{"formula": "Ti4Pt4Pb3Si", "sg": "No. 25", "xc": "WC", "calculated minimum direct energy gap [eV]": 0.631}